tetragonal PtPd$_2$Ta (P4/mmm) / DFT-LDA / elastic Debye temperature 303.7 K
orthorhombic CuRu$_2$W (Cmcm) / DFT (PBEsol) / elastic Debye temperature 382.9 K
Mg6S5Se (P-3m1) / DFT (PBEsol) / elastic Debye temperature 529.3 K
tetragonal RuMoVTa (P4mm) / HSE06 hybrid DFT / elastic Debye temperature 441.3 K
rhombohedral Sc$_2$OSeF$_2$ (R$\bar{3}$m) / DFT (PBEsol) / elastic Debye temperature 480.0 K
tetragonal LiNaSe (P4/nmm) / vdW-DF-cx / elastic Debye temperature 320.2 K
orthorhombic Ir$_2$MoHf$_3$ (Cmmm) / DFT (PBEsol) / elastic Debye temperature 301.6 K
tetragonal VCuAg2Te4 (P-42m, no. 111) / DFT (PBEsol) / elastic Debye temperature 150.3 K
Pd2CuAl (I4/mmm) / DFT (PBEsol) / elastic Debye temperature 370.1 K
orthorhombic ordered Mg$_{0.75}$Hg$_{0.25}$S$_{0.5}$Se$_{0.5}$ (Pmm2) / DFT (PBEsol) / elastic Debye temperature 224.5 K
cubic GaCoGe (F$\bar{4}$3m) / DFT (PBEsol) / elastic Debye temperature 329.4 K
tetragonal CuIr$_2$Ti (P4/mmm) / DFT (PBEsol) / elastic Debye temperature 390.9 K
tetragonal NbFr$_2$SeI$_5$ (I4mm) / DFT (PBEsol) / elastic Debye temperature 96.32 K
MnFe3 (Pm-3n) / DFT (PBEsol) (remark: doubtful) / elastic Debye temperature 553.9 K
rhombohedral InSc$_2$Se (R$\bar{3}$m) / DFT (PBEsol) / elastic Debye temperature 317.9 K
monoclinic SnSc$_2$GeO$_7$ (Cm) / MACE-MPA-0 (machine-learned potential) / elastic Debye temperature 440.8 K
Na3Ag3Sb2 (R-3m) / vdW-DF2 / elastic Debye temperature 141.6 K
Na5InO4 (C2/m) / HSE06 hybrid DFT / elastic Debye temperature 384.4 K
Lu2Hf2O5Se2 (I4/mmm) / DFT (PBEsol) / elastic Debye temperature 329.0 K
orthorhombic PdPt$_5$Si$_3$ (Amm2) / DFT (PBEsol) / elastic Debye temperature 251.4 K
tetragonal HfSiS$_4$ (I4$_1$/amd) / DFT (PBEsol) / elastic Debye temperature 384.6 K
AlSnO3 (P-31m) / DFT (PBEsol) / elastic Debye temperature 437.4 K
trigonal SnInAgMg (P3m1) / DFT (PBEsol) / elastic Debye temperature 195.6 K
monoclinic AlB$_3$P$_3$As (Pm) / SevenNet-l3i5 (machine-learned potential) / elastic Debye temperature 636.1 K